First-principles data

- Mg-Sc-Ni compound MgSc2Ni (P4/mmm), point defect V_Sc×, cell size N_atoms = 32: optPBE-vdW density of states within about 0.4 eV of the Fermi level 0.788 states/eV per atom
- Pt-Cu compound Pt5Cu4 (P1), point defect Au_Cu (site 1 of 4), 1 of 16 replaced: BEEF-vdW density of states within about 0.4 eV of the Fermi level 0.809 states/eV per atom
- Cr5S8 (chromium sulfide) (C2/m), point defect V_Cr× (site 3 of 3), cell size N_atoms = 26: vdW-DF-C09 (remark: not the ground state) density of states within about 0.4 eV of the Fermi level 0.518 states/eV per atom, spin polarisation near the Fermi level 37.55 %, net spin moment of the cell 18.67 μB, largest spin moment on one atom 2.398 μB
- Ca2Pd9Bi (P4/mmm): HISS density of states within about 0.4 eV of the Fermi level 0.279 states/eV per atom
- HfNb2Cr2N5 (hafnium niobium chromium nitride) (R3m), point defect Mo_Cr (site 1 of 2), 1 of 8 replaced: vdW-DF-cx (remark: doubtful: the cells may differ in a second way, such as a distortion that only some of them made, so their differences needn't come from the stated change) density of states within about 0.4 eV of the Fermi level 0.383 states/eV per atom, spin polarisation near the Fermi level -1.65 %, net spin moment of the cell 15.64 μB
- titanium disilicide (TiSi2) (P3212): vdW-DF density of states within about 0.4 eV of the Fermi level 0.424 states/eV per atom
- CrFe4Rh (F-43m), Pd substituting for Rh, 1 in 4: r²SCAN density of states within about 0.4 eV of the Fermi level 0.905 states/eV per atom, spin polarisation near the Fermi level 29.39 %, net spin moment of the cell 62.05 μB, largest spin moment on one atom 3.350 μB
- Mo2WGe3Si3 (Cm), point defect Mn_Mo (next to 6 Ge and 4 Si), 1 of 6 replaced: PBEsol density of states within about 0.4 eV of the Fermi level 0.219 states/eV per atom, spin polarisation near the Fermi level 13.66 %, net spin moment of the cell 0.825 μB, largest spin moment on one atom 0.907 μB
- In5SnSe6 (Cm), middle pair: r²SCAN+SOC density of states within about 0.4 eV of the Fermi level 0.080 states/eV per atom
- NiSi (Pmmn), Co substituting for Si, 6.25% Co: HSE06 (remark: doubtful: it relaxed to a cell whose proportions differ from the given one's by over 8%) density of states within about 0.4 eV of the Fermi level 0.143 states/eV per atom, spin polarisation near the Fermi level 0.22 %, net spin moment of the cell 1.988 μB, largest spin moment on one atom 1.800 μB
- Au-Zn compound Au3Zn (R-3m): vdW-DF-C09 density of states within about 0.4 eV of the Fermi level 0.269 states/eV per atom
- TaNb3P4 (Cm): PBEsol density of states within about 0.4 eV of the Fermi level 0.510 states/eV per atom, energy of mixing from TaP and NbP in the Cmcm structure -0.633 meV/atom